DFT results

1. In3NPAs (P3m1), (0001) plane strained biaxially by +4.5%, remaining dimensions unchanged: DFT-PBE (remark: doubtful) strain-induced change in total energy 36.95 meV atom⁻¹
2. η2-AlCu, -1.2% equibiaxial strain in (001): EAM (force field) strain-induced change in total energy 3.675 meV atom⁻¹, average in-plane normal stress (+ tensile, − compressive) -3.162 GPa
3. carborundum (Cm), under uniaxial strain of -0.8% in the [010] direction: MACE-MPA-0 (machine-learned potential) strain-induced change in total energy 0.461 meV atom⁻¹, tension-positive uniaxial stress -1.705 GPa
4. InNbS3, two-dimensional structure, +1.5% equibiaxial in-plane strain: DFT (LDA) strain-induced change in total energy 3.221 meV atom⁻¹, mean normal membrane stress (tension positive) 1.602 N/m
5. wurtzite cadmium(II) telluride, (0001) plane strained biaxially by +3%, remaining dimensions unchanged: PET-OMat-S (machine-learned potential) strain-induced change in total energy 15.22 meV atom⁻¹, average in-plane normal stress (+ tensile, − compressive) 2.129 GPa
6. Na4AgF3Br2 (Immm), under uniaxial strain of -1% in the [010] direction: PET-MAD-S 1.6+D3(BJ) (machine-learned potential) strain-induced change in total energy 0.342 meV atom⁻¹, tension-positive uniaxial stress -0.627 GPa
7. diniobium pentoxide (Pmmn), under uniaxial strain of -1% in the [001] direction: CHGNet 0.3.0 (machine-learned potential) strain-induced change in total energy 0.683 meV atom⁻¹, tension-positive uniaxial stress -1.913 GPa
8. silicon(IV) oxide (I4_1/amd), +3% equibiaxial strain in (100): revPBE strain-induced change in total energy 20.49 meV atom⁻¹, average in-plane normal stress (+ tensile, − compressive) 11.61 GPa
9. rhombohedral barium metatitanate, under uniaxial strain of -1.6% in the [0001] direction: DFT-PBEsol strain-induced change in total energy 2.736 meV atom⁻¹, tension-positive uniaxial stress -4.077 GPa
10. MnFe2Ni3 (Pmma), under uniaxial strain of -1.5% in the [001] direction: MEAM (force field) strain-induced change in total energy 1.541 meV atom⁻¹, tension-positive uniaxial stress -2.820 GPa
11. w-indium mononitride, (0001) plane strained biaxially by +1.5%, remaining dimensions unchanged: PBE+D3(BJ) strain-induced change in total energy 6.140 meV atom⁻¹, average in-plane normal stress (+ tensile, − compressive) 3.957 GPa
12. CoNi2Si6 (I4/mmm), under uniaxial strain of -1% in the [100] direction: GFN1-xTB (tight binding) strain-induced change in total energy 0.542 meV atom⁻¹, tension-positive uniaxial stress -0.944 GPa
13. spinel Lu2MnS4, under uniaxial strain of +1% in the [110] direction: PET-OMat-S+D3(BJ) (machine-learned potential) strain-induced change in total energy 0.481 meV atom⁻¹, tension-positive uniaxial stress 0.684 GPa
14. Sn2GeTe3 (P-3m1), +1% equibiaxial strain in (11-20): DFT-PBEsol (remark: doubtful) strain-induced change in total energy 1.509 meV atom⁻¹
15. half-Heusler yttrium platinum bismuth, under uniaxial strain of +2% in the [111] direction, other dimensions fixed: optB88-vdW strain-induced change in total energy 4.551 meV atom⁻¹, tension-positive uniaxial stress 2.761 GPa
16. Co3Pd (R-3m), -3% biaxial strain in the (0001) plane: DFT-PBEsol (remark: doubtful) strain-induced change in total energy 35.20 meV atom⁻¹